DFT results

Zr$_{3}$Os in P4/mmm, #123
functional: r²SCAN
calculated band gap: 0.00 eV